Computed values

According to r²SCAN, Mn3Ge in P63/mmc (remark: doubtful) has an atomic volume of 14.1 Å³/atom.

At the MACE-MPA-0 (machine-learned potential) level, CsKPdO2 in C2/m shows a G_VRH of 15.36 GPa, a VRH Young's modulus of 40.67 GPa, an isotropic Poisson ratio (VRH) of 0.324, a speed of sound (longitudinal, polycrystalline) of 3.411 km s⁻¹, a shear sound speed (polycrystalline) of 1.742 km s⁻¹ and a ΘD (elastic) of 212.8 K.